3C-SiC [F-43m], Cu on Si's site
functional: HSE06
distance from the Cu atom to its nearest neighbour, C (charge +1): 2.00 Å
displacement of the Cu atom from the lattice site (charge +1): 0.01 Å
distance from the Cu atom to its nearest neighbour, C (charge 0): 2.01 Å
displacement of the Cu atom from the lattice site (charge 0): 0.01 Å
distance from the Cu atom to its nearest neighbour, C (charge -1): 1.99 Å
displacement of the Cu atom from the lattice site (charge -1): 0.06 Å